orthorhombic potassium perbromate [Pnma]; G0W0 with spin-orbit coupling; calculated bandgap: 7.85 eV
tetragonal Zn2SiS4 [I-4]; r²SCANh; total (electronic + ionic) dielectric constant: 8.1
sulvanite-type Cu3VTe4 [P-43m]; AMSET without the carriers' screening of phonons (r²SCAN's bands fitted to HSE06's, with spin-orbit coupling); AMSET-calculated electron mobility μ_e at 900 K: 16 cm²/(V s); AMSET-predicted Seebeck coefficient α at 900 K for 10¹⁹ cm⁻³ electron doping: -572 μV/K; electron mobility μ_e at 900 K along the second-highest-mobility axis (AMSET): 16 cm²/(V s); electron POP scattering rate at 900 K (undoped crystal): 54.7 per ps; fraction of electron scattering due to polar phonons in the pure crystal at 900 K: 89 %; n-type electrical conductivity from AMSET at a carrier density of 10¹⁹ cm⁻³ and T = 900 K: 19 S/cm
orthorhombic Dy2YTaO7 [Cmcm]; DFT-HSE06 (remark: 4f levels left out); calculated E_g^dir: 5.22 eV
triclinic Ba9Nb2O(CN2)N8 [P-1]; r²SCAN's bands fitted to HSE06's (with spin-orbit coupling); electronic band gap used (HSE06 hybrid functional, spin-orbit effects included): 2.74 eV
Sr4Al6O13 [I-43m]; DFT-HSE06; calculated bandgap: 4.92 eV
MgGeSb2 [I-42d]; DFT-HSE06; calculated E_g^dir: 1.00 eV
ZnBe2Se3 [Cc]; r²SCAN+rVV10; formation energy per atom: -0.89 eV atom⁻¹